Computed values

NaIn2S3 (space group #71) by r²SCAN+rVV10 -> density 4.64 g/cm³, energy above competing phases 66 meV/atom, cohesive energy 3.53 eV/atom, states at Fermi level 0.17 per eV per atom